Simulation summary

Task: estimate the r2SCAN on r2SCAN+rVV10 geometries result for reacted HCl (split into Cl (on Hf) and H (on O)) on a-HfO2 with F coverage of 6.7 nm⁻² (adsorption density 0.84 nm⁻²) (remark: one small patch, and a learned potential made the glass; the surface is metastable, as it has a lower form; other products may be lower).
Answer: shift of the vacuum level by the adsorbate (relative to the adsorbate-free surface) 0.39 eV

Task: estimate the r2SCAN on r2SCAN+rVV10 geometries result for the adsorbed product of the step O-H* + Si2Cl6 → O-Si(SiCl3)Cl2* + HCl (SiCl3 = trichlorosilyl) on α-SiO2(0001) (quartz) with 9.7 geminal Si–OH groups per nm² (adsorption density 0.70 nm⁻²) (remark: the product may have lower forms).
Answer: shift of the vacuum level by the adsorbate (relative to the adsorbate-free surface) -0.02 eV